With r²SCAN+D4, we obtain for AsTe₂ (space group C2, monoclinic) an energy above competing phases of 35 meV/atom.
With r²SCAN+U, we obtain for LiMg2AlV4O8 (space group C222) an energy above competing phases of 33 meV/atom.
With r2SCAN, we obtain for W5TcAs12 (space group P-1) an energy above competing phases of 36 meV/atom and a states at Fermi level of 0.35 per eV per atom.
Calculations on Ba₅Sb₄Te₃ (space group P-3m1, trigonal) with r²SCAN+rVV10 yield an energy above competing phases of 56 meV/atom and a states at Fermi level of 0.09 per eV per atom.